crystal  space group  theory  result
amorphous SbSe (atomic ratio Sb:Se = 30:70)  -  r2SCAN+rVV10  electronic dielectric constant 9.26; static dielectric constant 20.5
Cu2MgSiSeS3  Cm  GW (G0W0@r2SCAN)  computed band gap 2.9 eV
Mg4Rh2GeSi  P-6m2  r2SCAN  daylight through a 10 nm film 28 %
InGaSb₂(001) [zincblende (100)]/CuInTe₂(001) interface, lattice match 3  -  r2SCAN+rVV10  work of separation 1.37 J/m²; interface dipole 0.13 eV